Relaxed structures from a DFT study of interstitial C at the coincidence interface of C54 TiSi2(001) with N-terminated TiN(111)

They can include metastable forms and reference structures, such as a clean host or a free molecule. Learned potentials proposed many of the starting structures, and made any amorphous part.

A periodic cell (CN76Si80Ti97), relaxed in r2SCAN with the first 59 atoms held:
254
Lattice="11.873 4.1324 0 2.3153 12.3972 0 0.3063 0.0938 21.0042" pbc="T T T"
Ti 1.578 0.713 17.341
Ti 7.681 5.336 17.333
Ti 9.275 7.725 17.336
Ti 6.421 7.929 17.324
Ti 3.5 8.15 17.324
Ti 5.175 10.5 17.3
Ti 6.746 12.921 17.267
Ti 6.043 2.951 17.36
Ti 3.167 3.127 17.389
Ti 10.599 5.1 17.385
Ti 4.798 5.538 17.368
Ti 1.856 5.755 17.435
Ti 12.162 7.48 17.368
Ti 10.864 10.109 17.398
Ti 7.993 10.312 17.367
Ti 2.295 10.737 17.427
Ti 12.488 12.507 17.434
Ti 9.603 12.75 17.401
Ti 11.27 15.127 17.386
N 4.554 2.164 18.408
N 10.671 6.753 18.432
N 7.794 7.007 18.414
N 2.052 7.411 18.446
N 1.678 2.338 18.463
N 6.182 4.607 18.523
N 6.521 9.55 18.486
N 5.36 12.186 18.52
N 9.073 4.479 18.644
N 9.327 9.389 18.632
N 3.772 9.729 18.599
N 10.901 11.841 18.568
N 8.017 12.063 18.587
N 9.78 14.42 18.577
N 14.333 16.489 18.624
N 12.162 9.112 18.674
N 12.675 14.261 18.685
N 3.288 4.793 19.037
N 4.884 7.175 19.005
Ti 4.228 11.303 19.947
Si 6.691 12.444 19.869
Si 4.202 8.616 19.964
Ti 9.151 11.1 19.983
Si 9.044 5.598 20.117
Ti 6.818 7.095 20.14
Ti 11.35 15.359 20.13
Si 1.913 1.937 20.195
Ti 4.386 2.995 20.168
Si 6.701 4.378 20.225
Si 4.327 5.831 20.167
Ti 11.506 7.205 20.189
Si 9.211 8.439 20.199
Si 6.61 9.917 20.213
Si 9.079 14.273 20.209
Si 11.72 4.642 20.271
Ti 1.909 7.104 20.342
Si 11.635 9.757 20.302
Si 11.436 12.152 20.262
Si 13.279 13.705 20.264
Si 2.072 4.324 20.4
Ti 2.788 9.072 1.195
Si 7.55 11.837 1.218
Ti 5.236 13.263 1.172
Ti 5.226 5 1.302
Ti 9.971 4.961 1.279
Si 5.187 7.723 1.296
Ti 7.585 9.079 1.253
Si 9.972 10.451 1.343
Si 5.206 10.588 1.265
Si 2.756 11.786 1.263
Ti 9.935 13.211 1.268
Si 12.335 14.685 1.331
Si 0.548 2.285 1.401
Si 5.27 2.26 1.406
Si 2.885 3.603 1.401
Si 7.543 3.556 1.367
Si 2.925 6.335 1.365
Si 7.676 6.377 1.371
Si 9.935 7.674 1.379
Ti 12.394 9.108 1.451
Si 12.275 11.781 1.5
Ti 0.446 0.825 3.424
Si 2.862 2.21 3.431
Si 2.783 7.715 3.432
Ti 5.195 9.136 3.391
Si 2.853 10.503 3.393
Si 7.603 10.521 3.368
Si 5.109 11.89 3.366
Si 5.144 3.585 3.506
Si 9.873 3.587 3.468
Ti 2.815 4.988 3.521
Ti 7.558 4.968 3.507
Si 5.238 6.41 3.47
Si 9.963 6.372 3.47
Si 7.55 7.702 3.462
Si 12.256 7.695 3.511
Ti 9.959 9.096 3.491
Si 9.921 11.817 3.48
Ti 7.518 13.232 3.482
Ti 12.286 13.271 3.485
Si 9.927 14.633 3.492
Si 12.37 10.524 3.575
Si 11.072 5.529 5.526
Si 6.425 8.498 5.538
Si 1.802 8.629 5.514
Si 4 9.854 5.509
Si 8.728 9.871 5.54
Ti 6.38 11.261 5.476
Si 4.018 12.647 5.511
Si 3.939 1.578 5.638
Ti 1.597 2.92 5.583
Si 8.78 4.284 5.634
Si 1.529 5.523 5.646
Si 6.303 5.635 5.627
Ti 4.017 7.148 5.641
Si 11.186 8.541 5.639
Si 8.789 12.602 5.607
Ti 13.479 15.299 5.569
Ti 6.361 2.939 5.703
Si 3.978 4.35 5.698
Ti 8.774 7.041 5.668
Ti 11.149 11.148 5.722
Si 11.079 13.898 5.659
Si 1.69 7.263 7.436
Si 10.873 6.984 7.465
Si 8.362 8.615 7.594
Si 6.324 9.952 7.579
Ti 3.996 11.28 7.61
Si 11.195 4.196 7.663
Ti 6.336 7.085 7.707
Si 1.339 1.685 7.828
Si 4.627 3.042 7.779
Si 2.159 4.01 7.809
Si 3.803 5.969 7.809
Ti 8.661 11.134 7.751
Si 6.422 12.541 7.754
Si 11.021 12.599 7.788
Si 8.812 13.801 7.837
Ti 11.114 15.289 7.823
Si 6.593 4.465 7.898
Si 8.728 5.561 7.859
Si 4.345 8.687 7.858
Si 13.453 14.074 7.864
Si 11.449 10.194 8.267
C 4.933 13.087 8.715
Si 8.092 7.057 9.544
Si 9.635 9.268 9.496
Si 3.283 9.825 9.582
Ti 1.915 5.769 9.827
Ti 3.166 2.9 9.925
Ti 10.565 5.092 9.929
Ti 12.11 7.577 9.852
Si 5.751 8.197 9.864
Si 7.496 10.778 9.908
Ti 12.575 12.549 9.901
Ti 6.112 2.896 10.014
Ti 4.97 5.502 9.984
Si 4.048 12.193 10.049
Ti 9.679 12.636 10.004
Si 11.348 15.143 10.272
N 6.567 9.527 10.816
N 3.354 4.788 10.994
N 2.536 12.444 11.006
N 4.6 2.179 11.124
N 1.688 2.435 11.134
N 10.738 6.732 11.08
N 5.004 7.216 11.121
N 2.014 7.405 11.075
N 12.349 9.132 11.116
N 8.121 11.889 11.143
N 9.158 4.279 11.195
N 6.234 4.555 11.163
N 7.865 6.963 11.239
N 9.418 9.365 11.222
N 11.04 11.81 11.172
N 12.561 14.184 11.201
N 9.853 14.38 11.155
N 3.617 9.78 11.291
N 5.209 12.115 11.311
Ti 3.094 1.469 12.331
Ti 1.887 4.111 12.32
Ti 12.16 5.833 12.34
Ti 9.284 6.011 12.312
Ti 3.366 6.485 12.256
Ti 10.856 8.386 12.303
Ti 2.106 9.016 12.342
Ti 12.355 10.788 12.289
Ti 8.224 13.633 12.337
Ti 7.549 3.672 12.403
Ti 4.668 3.892 12.382
Ti 6.35 6.197 12.382
Ti 7.95 8.622 12.377
Ti 4.992 8.842 12.412
Ti 9.575 11.012 12.386
Ti 6.612 11.28 12.399
Ti 3.724 11.435 12.502
Ti 11.108 13.411 12.475
Ti 12.847 15.788 12.46
N 1.581 0.752 13.649
N 6.068 2.919 13.614
N 3.184 3.14 13.621
N 10.615 5.09 13.61
N 7.727 5.303 13.627
N 4.795 5.537 13.603
N 1.921 5.758 13.602
N 12.211 7.501 13.596
N 9.322 7.692 13.595
N 6.422 7.908 13.597
N 3.518 8.113 13.603
N 10.92 10.074 13.631
N 8.03 10.293 13.599
N 5.147 10.5 13.636
N 12.511 12.461 13.642
N 9.624 12.697 13.643
N 6.753 12.923 13.619
N 2.26 10.692 13.679
N 11.288 15.1 13.671
Ti 4.571 2.216 14.848
Ti 7.784 6.964 14.84
Ti 4.927 7.173 14.84
Ti 8.156 11.951 14.843
Ti 5.25 12.178 14.85
Ti 1.68 2.429 14.872
Ti 11.934 4.149 14.924
Ti 9.087 4.368 14.877
Ti 6.187 4.579 14.915
Ti 3.315 4.815 14.889
Ti 10.678 6.747 14.861
Ti 2.038 7.386 14.911
Ti 12.296 9.153 14.87
Ti 9.412 9.375 14.857
Ti 6.528 9.568 14.866
Ti 3.637 9.802 14.883
Ti 11.029 11.759 14.934
Ti 12.665 14.147 14.915
Ti 9.779 14.377 14.89
N 3.063 1.487 16.079
N 7.58 3.644 16.123
N 4.67 3.875 16.125
N 1.803 4.096 16.132
N 12.072 5.819 16.115
N 9.191 6.04 16.119
N 6.278 6.245 16.112
N 3.406 6.461 16.146
N 10.795 8.447 16.108
N 7.9 8.641 16.082
N 5.026 8.832 16.079
N 9.506 11.048 16.148
N 6.648 11.242 16.058
N 3.771 11.453 16.133
N 8.265 13.665 16.083
N 2.135 9.064 16.157
N 12.401 10.818 16.165
N 11.134 13.443 16.158
N 12.774 15.813 16.157

A periodic cell (CN76Si80Ti97), relaxed in r2SCAN with the first 59 atoms held:
254
Lattice="11.873 4.1324 0 2.3153 12.3972 0 0.3063 0.0938 21.0042" pbc="T T T"
Ti 1.578 0.713 17.341
Ti 7.681 5.336 17.333
Ti 9.275 7.725 17.336
Ti 6.421 7.929 17.324
Ti 3.5 8.15 17.324
Ti 5.175 10.5 17.3
Ti 6.746 12.921 17.267
Ti 6.043 2.951 17.36
Ti 3.167 3.127 17.389
Ti 10.599 5.1 17.385
Ti 4.798 5.538 17.368
Ti 1.856 5.755 17.435
Ti 12.162 7.48 17.368
Ti 10.864 10.109 17.398
Ti 7.993 10.312 17.367
Ti 2.295 10.737 17.427
Ti 12.488 12.507 17.434
Ti 9.603 12.75 17.401
Ti 11.27 15.127 17.386
N 4.554 2.164 18.408
N 10.671 6.753 18.432
N 7.794 7.007 18.414
N 2.052 7.411 18.446
N 1.678 2.338 18.463
N 6.182 4.607 18.523
N 6.521 9.55 18.486
N 5.36 12.186 18.52
N 9.073 4.479 18.644
N 9.327 9.389 18.632
N 3.772 9.729 18.599
N 10.901 11.841 18.568
N 8.017 12.063 18.587
N 9.78 14.42 18.577
N 14.333 16.489 18.624
N 12.162 9.112 18.674
N 12.675 14.261 18.685
N 3.288 4.793 19.037
N 4.884 7.175 19.005
Ti 4.228 11.303 19.947
Si 6.691 12.444 19.869
Si 4.202 8.616 19.964
Ti 9.151 11.1 19.983
Si 9.044 5.598 20.117
Ti 6.818 7.095 20.14
Ti 11.35 15.359 20.13
Si 1.913 1.937 20.195
Ti 4.386 2.995 20.168
Si 6.701 4.378 20.225
Si 4.327 5.831 20.167
Ti 11.506 7.205 20.189
Si 9.211 8.439 20.199
Si 6.61 9.917 20.213
Si 9.079 14.273 20.209
Si 11.72 4.642 20.271
Ti 1.909 7.104 20.342
Si 11.635 9.757 20.302
Si 11.436 12.152 20.262
Si 13.279 13.705 20.264
Si 2.072 4.324 20.4
Ti 2.796 9.072 1.197
Ti 7.59 9.078 1.247
Si 7.559 11.835 1.212
Ti 5.245 13.265 1.173
Ti 5.234 5.005 1.304
Ti 9.981 4.962 1.282
Si 5.194 7.721 1.296
Si 9.977 10.455 1.337
Si 5.213 10.588 1.263
Si 2.765 11.787 1.265
Ti 9.944 13.217 1.268
Si 12.346 14.689 1.33
Si 0.557 2.284 1.401
Si 5.276 2.268 1.398
Si 2.892 3.605 1.402
Si 7.553 3.564 1.367
Si 2.931 6.337 1.367
Si 7.684 6.373 1.367
Si 9.943 7.668 1.379
Ti 12.4 9.108 1.451
Si 12.285 11.779 1.501
Ti 0.487 0.822 3.423
Si 2.902 2.213 3.437
Si 2.806 7.717 3.441
Ti 5.219 9.132 3.385
Si 2.881 10.502 3.398
Si 7.63 10.516 3.353
Si 5.143 11.882 3.361
Si 5.182 3.584 3.502
Si 9.907 3.585 3.476
Ti 2.837 4.986 3.524
Ti 7.591 4.972 3.509
Si 5.261 6.412 3.476
Si 9.996 6.366 3.473
Si 7.574 7.7 3.455
Si 12.284 7.694 3.515
Ti 9.976 9.096 3.478
Si 9.947 11.824 3.48
Ti 7.554 13.229 3.458
Ti 12.306 13.273 3.482
Si 9.957 14.645 3.487
Si 12.385 10.524 3.571
Si 11.163 5.57 5.545
Si 6.45 8.482 5.528
Si 1.805 8.631 5.515
Si 4.031 9.837 5.51
Si 8.758 9.861 5.534
Ti 6.422 11.253 5.464
Si 4.07 12.619 5.532
Si 3.993 1.551 5.629
Ti 1.639 2.919 5.58
Si 8.833 4.302 5.632
Si 1.557 5.537 5.644
Si 6.334 5.633 5.633
Si 11.203 8.571 5.613
Si 8.811 12.618 5.596
Ti 13.534 15.317 5.582
Ti 6.397 2.944 5.709
Si 4.034 4.314 5.679
Ti 8.809 7.048 5.658
Ti 4.027 7.118 5.669
Ti 11.167 11.167 5.719
Si 11.108 13.921 5.654
Si 10.939 7.062 7.443
Si 1.786 7.246 7.434
Si 11.199 4.247 7.645
Si 8.406 8.602 7.611
Si 6.322 9.912 7.551
Ti 3.978 11.238 7.638
Si 2.065 1.6 7.74
Ti 6.363 7.094 7.706
Ti 8.667 11.151 7.712
Si 4.665 3.133 7.827
Si 8.799 5.59 7.845
Si 3.832 5.776 7.79
Si 6.309 12.407 7.785
Si 11.016 12.654 7.771
Si 8.789 13.822 7.833
Si 13.449 14.059 7.844
Ti 11.158 15.314 7.831
Si 1.848 4.036 7.852
Si 6.671 4.484 7.906
Si 4.327 8.648 7.858
Si 11.449 10.325 8.304
C 0.72 0.776 8.75
Si 8.106 7.043 9.544
Si 9.598 9.407 9.479
Si 3.231 9.725 9.599
Ti 1.878 5.779 9.822
Si 7.38 10.876 9.835
Ti 10.578 5.104 9.947
Ti 12.189 7.438 9.911
Si 5.774 8.206 9.859
Ti 12.584 12.538 9.883
Ti 6.132 2.917 10.013
Ti 3.232 3.086 9.971
Ti 5.004 5.533 9.985
Ti 9.667 12.637 9.992
Si 3.74 12.116 10.074
Si 11.348 15.146 10.286
N 6.548 9.56 10.784
N 3.355 4.827 11.012
N 4.594 2.205 11.115
N 1.701 2.441 11.115
N 10.726 6.71 11.103
N 5.009 7.234 11.12
N 2.005 7.403 11.086
N 12.341 9.094 11.094
N 8.09 11.912 11.107
N 9.142 4.274 11.219
N 6.236 4.566 11.174
N 7.866 6.968 11.236
N 9.422 9.364 11.202
N 11.024 11.811 11.171
N 5.098 12.185 11.174
N 12.544 14.176 11.215
N 9.846 14.381 11.156
N 14.267 16.486 11.216
N 3.61 9.779 11.306
Ti 3.075 1.47 12.281
Ti 9.266 6.007 12.333
Ti 3.365 6.491 12.255
Ti 10.849 8.384 12.286
Ti 12.338 10.786 12.282
Ti 6.574 11.297 12.343
Ti 8.202 13.643 12.328
Ti 7.538 3.669 12.417
Ti 4.676 3.902 12.4
Ti 1.878 4.117 12.356
Ti 12.151 5.832 12.373
Ti 6.351 6.211 12.391
Ti 7.942 8.638 12.357
Ti 4.987 8.843 12.41
Ti 2.092 9.016 12.35
Ti 9.546 11.018 12.37
Ti 3.733 11.427 12.531
Ti 11.093 13.406 12.477
Ti 12.82 15.777 12.494
N 6.058 2.917 13.621
N 3.18 3.14 13.619
N 10.605 5.092 13.63
N 7.72 5.306 13.634
N 4.79 5.545 13.608
N 1.914 5.764 13.601
N 12.203 7.504 13.602
N 9.312 7.702 13.59
N 6.421 7.915 13.595
N 3.513 8.116 13.607
N 10.905 10.076 13.619
N 8.01 10.305 13.575
N 5.15 10.505 13.627
N 12.501 12.455 13.641
N 9.607 12.695 13.637
N 6.738 12.924 13.598
N 1.579 0.754 13.654
N 2.251 10.691 13.69
N 11.265 15.089 13.688
Ti 4.558 2.214 14.836
Ti 7.779 6.972 14.84
Ti 4.924 7.177 14.843
Ti 9.405 9.38 14.85
Ti 6.519 9.578 14.847
Ti 8.145 11.95 14.829
Ti 5.247 12.182 14.845
Ti 1.68 2.432 14.876
Ti 11.927 4.146 14.934
Ti 9.077 4.366 14.889
Ti 6.182 4.582 14.915
Ti 3.308 4.821 14.893
Ti 10.671 6.758 14.868
Ti 2.031 7.383 14.909
Ti 12.287 9.153 14.871
Ti 3.637 9.803 14.889
Ti 11.019 11.758 14.93
Ti 12.651 14.138 14.93
Ti 9.765 14.375 14.892
N 3.06 1.488 16.079
N 7.572 3.642 16.127
N 4.667 3.874 16.123
N 1.799 4.098 16.131
N 12.069 5.82 16.115
N 9.189 6.042 16.119
N 6.277 6.247 16.113
N 3.404 6.463 16.147
N 10.788 8.453 16.107
N 7.896 8.646 16.079
N 5.029 8.833 16.082
N 9.499 11.05 16.145
N 6.645 11.244 16.055
N 3.771 11.455 16.135
N 8.254 13.662 16.081
N 2.134 9.062 16.158
N 12.396 10.819 16.164
N 11.125 13.439 16.161
N 12.77 15.811 16.162

A periodic cell (CN76Si80Ti97), relaxed in r2SCAN with the first 59 atoms held:
254
Lattice="11.873 4.1324 0 2.3153 12.3972 0 0.3063 0.0938 21.0042" pbc="T T T"
Ti 1.578 0.713 17.341
Ti 7.681 5.336 17.333
Ti 9.275 7.725 17.336
Ti 6.421 7.929 17.324
Ti 3.5 8.15 17.324
Ti 5.175 10.5 17.3
Ti 6.746 12.921 17.267
Ti 6.043 2.951 17.36
Ti 3.167 3.127 17.389
Ti 10.599 5.1 17.385
Ti 4.798 5.538 17.368
Ti 1.856 5.755 17.435
Ti 12.162 7.48 17.368
Ti 10.864 10.109 17.398
Ti 7.993 10.312 17.367
Ti 2.295 10.737 17.427
Ti 12.488 12.507 17.434
Ti 9.603 12.75 17.401
Ti 11.27 15.127 17.386
N 4.554 2.164 18.408
N 10.671 6.753 18.432
N 7.794 7.007 18.414
N 2.052 7.411 18.446
N 1.678 2.338 18.463
N 6.182 4.607 18.523
N 6.521 9.55 18.486
N 5.36 12.186 18.52
N 9.073 4.479 18.644
N 9.327 9.389 18.632
N 3.772 9.729 18.599
N 10.901 11.841 18.568
N 8.017 12.063 18.587
N 9.78 14.42 18.577
N 14.333 16.489 18.624
N 12.162 9.112 18.674
N 12.675 14.261 18.685
N 3.288 4.793 19.037
N 4.884 7.175 19.005
Ti 4.228 11.303 19.947
Si 6.691 12.444 19.869
Si 4.202 8.616 19.964
Ti 9.151 11.1 19.983
Si 9.044 5.598 20.117
Ti 6.818 7.095 20.14
Ti 11.35 15.359 20.13
Si 1.913 1.937 20.195
Ti 4.386 2.995 20.168
Si 6.701 4.378 20.225
Si 4.327 5.831 20.167
Ti 11.506 7.205 20.189
Si 9.211 8.439 20.199
Si 6.61 9.917 20.213
Si 9.079 14.273 20.209
Si 11.72 4.642 20.271
Ti 1.909 7.104 20.342
Si 11.635 9.757 20.302
Si 11.436 12.152 20.262
Si 13.279 13.705 20.264
Si 2.072 4.324 20.4
Ti 2.776 9.036 1.176
Ti 7.575 9.03 1.246
Si 7.547 11.785 1.216
Ti 5.225 13.218 1.17
Ti 5.214 4.941 1.284
Ti 9.965 4.918 1.286
Si 2.907 6.28 1.349
Si 5.178 7.675 1.263
Si 5.194 10.546 1.258
Si 2.748 11.755 1.265
Ti 9.922 13.162 1.272
Si 12.324 14.645 1.339
Si 0.543 2.235 1.415
Si 5.265 2.208 1.398
Si 2.87 3.544 1.395
Si 7.535 3.509 1.369
Si 7.679 6.328 1.362
Si 9.932 7.629 1.391
Si 9.969 10.395 1.355
Ti 12.381 9.055 1.459
Si 12.262 11.721 1.511
Ti 5.204 9.069 3.348
Ti 0.478 0.764 3.448
Si 2.892 2.156 3.447
Si 5.295 6.333 3.392
Si 2.779 7.683 3.379
Si 2.828 10.436 3.383
Si 7.626 10.455 3.357
Si 5.123 11.822 3.362
Si 5.165 3.512 3.502
Si 9.891 3.531 3.487
Ti 2.848 4.92 3.497
Ti 7.593 4.915 3.508
Si 10.009 6.314 3.486
Si 7.587 7.644 3.459
Si 12.322 7.627 3.537
Ti 9.989 9.024 3.526
Si 9.943 11.751 3.493
Ti 7.55 13.159 3.46
Ti 12.291 13.207 3.495
Si 9.935 14.574 3.499
Si 12.379 10.443 3.594
Si 4.016 9.762 5.442
Ti 4.038 6.965 5.455
Si 1.737 8.37 5.542
Si 6.366 8.375 5.512
Si 8.697 9.76 5.538
Ti 6.374 11.135 5.47
Si 4.04 12.503 5.548
Si 3.933 1.405 5.602
Ti 1.625 2.798 5.644
Si 8.78 4.205 5.647
Si 11.084 5.386 5.554
Si 6.304 5.553 5.625
Si 8.787 12.507 5.607
Ti 13.468 15.169 5.596
Ti 6.354 2.833 5.707
Si 4.027 4.252 5.658
Si 1.693 5.55 5.671
Ti 8.788 6.943 5.67
Si 11.229 8.4 5.666
Si 11.066 13.814 5.682
Ti 11.168 11.028 5.78
Si 3.694 8.416 7.389
Si 11.03 6.752 7.506
Si 6.3 9.792 7.545
Si 8.331 8.511 7.589
Ti 4.005 11.133 7.631
Si 11.245 4.075 7.725
Ti 6.244 7.049 7.696
Si 12.997 11.289 7.742
Si 4.543 2.89 7.75
Si 2.022 3.963 7.843
Si 3.62 5.97 7.751
Ti 8.662 11.036 7.75
Si 6.381 12.287 7.756
Si 10.938 12.514 7.836
Si 8.75 13.747 7.835
Ti 11.108 15.216 7.826
Si 2.137 1.389 7.943
Si 6.524 4.427 7.866
Si 8.671 5.516 7.873
Si 13.561 13.875 7.886
Si 11.331 9.506 8.006
C 4.899 9.082 8.662
Si 8.083 7.061 9.548
Si 9.543 9.281 9.513
Si 3.393 9.857 9.618
Ti 1.882 5.795 9.85
Ti 10.487 5.127 9.925
Ti 12.115 7.585 9.913
Si 7.464 10.851 9.905
Si 3.923 12.355 9.923
Ti 6.082 2.934 10
Ti 3.168 3.057 9.974
Ti 4.942 5.57 9.969
Si 5.876 8.235 9.976
Ti 12.516 12.599 9.992
Ti 9.646 12.678 10.013
Si 11.32 15.168 10.273
N 6.623 9.578 10.902
N 12.031 4.221 11.004
N 3.336 4.851 11.008
N 4.581 2.225 11.122
N 1.668 2.491 11.142
N 10.707 6.758 11.104
N 4.998 7.258 11.131
N 1.989 7.441 11.096
N 12.323 9.162 11.12
N 8.105 11.935 11.141
N 9.12 4.309 11.198
N 6.209 4.598 11.151
N 7.841 7 11.25
N 9.431 9.383 11.237
N 11.02 11.831 11.158
N 5.158 12.22 11.176
N 12.552 14.227 11.209
N 9.832 14.416 11.155
N 3.628 9.799 11.298
Ti 3.077 1.519 12.311
Ti 12.134 5.868 12.346
Ti 9.261 6.042 12.333
Ti 3.355 6.524 12.272
Ti 10.845 8.414 12.322
Ti 12.343 10.819 12.313
Ti 8.204 13.675 12.33
Ti 7.526 3.701 12.401
Ti 4.659 3.931 12.388
Ti 1.873 4.147 12.357
Ti 6.339 6.227 12.39
Ti 7.95 8.666 12.396
Ti 4.99 8.872 12.446
Ti 2.101 9.052 12.367
Ti 9.565 11.05 12.388
Ti 6.568 11.336 12.359
Ti 3.723 11.496 12.429
Ti 11.095 13.441 12.488
Ti 12.835 15.815 12.453
N 1.571 0.774 13.633
N 6.055 2.943 13.617
N 3.176 3.165 13.629
N 10.603 5.113 13.613
N 7.713 5.324 13.633
N 4.785 5.564 13.613
N 1.911 5.786 13.618
N 12.203 7.523 13.611
N 9.315 7.712 13.61
N 6.418 7.932 13.608
N 3.509 8.14 13.617
N 10.906 10.099 13.641
N 8.01 10.331 13.591
N 5.136 10.543 13.617
N 12.502 12.486 13.649
N 9.609 12.722 13.643
N 6.738 12.952 13.605
N 2.263 10.729 13.664
N 11.277 15.123 13.669
Ti 4.56 2.231 14.842
Ti 7.773 6.983 14.847
Ti 4.919 7.192 14.848
Ti 8.148 11.97 14.837
Ti 5.241 12.198 14.839
Ti 1.674 2.442 14.874
Ti 11.929 4.163 14.916
Ti 9.079 4.383 14.877
Ti 6.179 4.595 14.918
Ti 3.306 4.831 14.893
Ti 10.673 6.767 14.869
Ti 2.031 7.407 14.915
Ti 12.286 9.169 14.882
Ti 9.405 9.393 14.866
Ti 6.521 9.591 14.863
Ti 3.634 9.832 14.87
Ti 11.022 11.778 14.938
Ti 12.656 14.166 14.916
Ti 9.771 14.393 14.889
N 3.06 1.495 16.079
N 7.575 3.652 16.123
N 4.666 3.883 16.127
N 1.799 4.104 16.135
N 12.069 5.825 16.115
N 9.187 6.047 16.12
N 6.274 6.254 16.116
N 3.402 6.47 16.149
N 10.79 8.458 16.112
N 7.894 8.654 16.084
N 5.021 8.847 16.077
N 9.501 11.059 16.148
N 6.643 11.256 16.053
N 3.768 11.465 16.129
N 8.259 13.675 16.082
N 2.135 9.078 16.154
N 12.397 10.829 16.167
N 11.131 13.453 16.158
N 12.771 15.824 16.156
